| Formula | Space group | System | Theory | Remark | Result | experimental value |
|---|---|---|---|---|---|---|
| Hf2S3Se | Pm | sheet, 1 layer | MGGAC | - | computed lowest direct bandgap 1.600 eV | - |
| anatase HfO2 | I41/amd | (110) surface, 7.0 Å film | DFT-PBEsol | - | electron affinity 2.51 eV | HfO2 (phase not stated): electron affinity = 2.7 eV |
| Ba<sub>2</sub>GaSi<sub>3</sub> | #69 | - | DFT-HSE06 | - | density of electronic states g(E) within roughly 0.4 eV on either side of the Fermi level 0.398 states/eV per atom | - |
| Ir3Rh2 | I4/mmm | (110) surface, 5.7 Å film | vdW-DF | - | work function Φ 5.01 eV | - |
| HfRh<sub>4</sub>Ga<sub>3</sub> | #123 | - | optB88-vdW | - | density of electronic states g(E) within roughly 0.4 eV on either side of the Fermi level 0.373 states/eV per atom | - |
| RuB<sub>2</sub> (ruthenium diboride) | #59 | (100) surface plane, 18.5 Å thick film | PET-OMat-S (machine-learned potential) | - | specific surface energy 2.38 J/m² | - |
| Co<sub>3</sub>PdNi<sub>2</sub>(110) surface | #123 | 7.1 Å thick film | DFT-PBEsol | - | net magnetic moment μ 1.19 Bohr magnetons per atom | - |
| Ru2Rh2NiAl5 | P4mm | (110) surface, 4.2 Å film | PET-OMat-S (machine-learned potential) | - | specific surface energy 2.01 J/m² | - |
| BaPdTe | I41md | (110) surface, 11.4 Å film | r²SCAN+SOC | doubtful: it includes the strain energy of another functional's geometry | specific surface energy 0.54 J/m² | - |
| SrNi<sub>2</sub>Si<sub>2</sub>N(100) surface | #139 | 3.8 Å thick film | DFT-r2SCAN | - | ⟨d<sub>NN</sub>⟩ 2.022 Å; slab thickness between the outermost nuclei 2.189 Å; shortest interatomic distance 1.715 Å | - |
| Sr<sub>2</sub>YS<sub>3</sub> | #164 | neutral missing Y atom, calculated in a cell of 24 atoms | DFT-r2SCAN | - | average outward breathing displacement of the defect's nearest neighbours 0.100 Å; largest displacement of a host atom 0.114 Å | - |
| Au<sub>7</sub>AgIn<sub>2</sub>Sn<sub>2</sub> | #12 | Sn-site Ga, 1 in every 4 substituted | DFT-PBEsol | doubtful | density of electronic states g(E) within roughly 0.4 eV on either side of the Fermi level 0.360 states/eV per atom | - |
| V2SnO6 | P-31m | (11-20) surface, 9.7 Å film | DFT-r2SCAN | doubtful: the run may have ended in a false, metastable or unconverged electronic or spin state | largest atomic spin magnetic moment 0.775 μB | - |
| W<sub>5</sub>MoN<sub>6</sub> | #156 | W-site Nb (site 5 of 5), 1 in every 20 substituted | DFT (LDA) | doubtful: it includes the strain energy of another functional's geometry | ΔE<sub>sub</sub> -0.94 eV | - |
| Ba2PdCuP2 | P-6m2 | - | DFT (LDA) | doubtful: it includes the strain energy of another functional's geometry | formation enthalpy -0.87 eV/atom | - |
| Mg<sub>2</sub>ScCu | #99 | neutral missing Cu atom, calculated in a cell of 32 atoms | DFT-PBEsol | - | density of electronic states g(E) within roughly 0.4 eV on either side of the Fermi level 0.721 states/eV per atom | - |